Simulation summary

formula & symmetry & system & theory & result \\
\hline
Si3C & Imm2 & (110) surface plane, 12.9 Å thick & LDA & average DOS within approximately ±0.2 eV of the Fermi level 0.161 states/eV per atom \\
Ge3Si5C5Sn3 & Pm & B(C) center (site 5 of 5), B doping level: 10% & rev-vdW-DF2 & average DOS within approximately ±0.4 eV of the Fermi level 0.130 states/eV per atom \\